Computed values

crystal & space group & case & method & remark & result \\
\hline
Pd2TeSe6 & P-31m & (0001) surface, 19.4 Å film & DFT-LDA & - & work function 5.30 eV \\
B20 AlPt & - & Nb_Pt, 1 of 16 replaced & r2SCAN meta-GGA & - & substitution energy 3.16 eV \\
Ti4Ni3 & R-3 & W substituting for Ti (site 1 of 3), 1 in 16 & r2SCAN+rVV10 & - & substitution energy -0.42 eV \\
In2AuNi2 & P3m1, no. 156 & - & OFR2 & - & density of states within about 0.4 eV of the Fermi level 0.571 states/eV per atom \\
Ti2WB2 & P4/mbm & (100) surface, 12.0 Å film & TM & doubtful: it includes the strain energy of another functional's geometry & surface energy 3.86 J/m2 \\
ordered MoSe0.5Te1.5 & C2/m, no. 12 & - & r2SCAN meta-GGA & doubtful: it includes the strain energy of another functional's geometry & formation energy -0.40 eV/atom \\
Al5Fe(001) surface & Pmma, no. 51 & d_slab = 20.8 Å & HSE06 hybrid DFT & doubtful: it includes the strain energy of another functional's geometry & surface energy 1.35 J/m2 \\
ordered Sn2Cd0.5Hg0.5SeTe2 & C2, no. 5 & - & HSE06 hybrid DFT & doubtful: it includes the strain energy of another functional's geometry & formation energy -0.27 eV/atom \\